C7 N1 V8 W4 Zr4 (Fmm2) by r2SCAN+SOC -> density of states N(E) averaged over approximately EF ± 0.4 eV 0.464 states/eV per atom
Nb2 Te1 (P4/nmm), neutral hydrogen interstitial defect, supercell size: 24 atoms by TASK -> density of states N(E) averaged over approximately EF ± 0.4 eV 0.558 states/eV per atom
MgNiSi3 (I4mm), neutral Si vacancy (5-fold site), 25-atom cell by DFT (r2SCAN) -> density of states N(E) averaged over approximately EF ± 0.4 eV 0.337 states/eV per atom
Al7 Cu3 Ni4 (Amm2), cadmium replacing copper (site 2 of 3), doped with 16.7% cadmium by r2SCAN-L -> density of states N(E) averaged over approximately EF ± 0.4 eV 0.283 states/eV per atom
Mg1 Pt2 Si2 Sr1 (P-3m1), neutral magnesium self-interstitial, supercell size: 54 atoms by OFR2 -> density of states N(E) averaged over approximately EF ± 0.4 eV 0.366 states/eV per atom
SrMg2Sn2 (Cmme), Al substituting for Sn (4-fold site), 1 in 12 by optB88-vdW -> density of states N(E) averaged over approximately EF ± 0.4 eV 0.197 states/eV per atom
Pd1 Se1 Te1 (P21/m), neutral selenium vacancy, supercell size: 48 atoms by hybrid DFT (HSE06) -> density of states N(E) averaged over approximately EF ± 0.4 eV 0.342 states/eV per atom
Pd3Si4 (C2/m) by DFT (PBEsol) -> density of states N(E) averaged over approximately EF ± 0.4 eV 0.318 states/eV per atom
Ga2 La1 Y1 (P4/mmm) by SOGGA11 -> density of states N(E) averaged over approximately EF ± 0.4 eV 0.558 states/eV per atom
In7 Mg1 Sr2 (P-4m2), tin replacing indium (site 2 of 5), 1 of 28 replaced by DFT (r2SCAN) -> density of states N(E) averaged over approximately EF ± 0.4 eV 0.274 states/eV per atom
Ba4 Nb3 O12 Sc1 (Im-3m), neutral oxygen self-interstitial, supercell size: 40 atoms by hybrid DFT (HSE06) -> density of states N(E) averaged over approximately EF ± 0.4 eV 0.161 states/eV per atom
Ge4 La3 Pd2 Pt2 (Immm), neutral lanthanum vacancy (14-fold site), supercell size: 33 atoms by DFT (PBEsol) -> density of states N(E) averaged over approximately EF ± 0.4 eV 0.643 states/eV per atom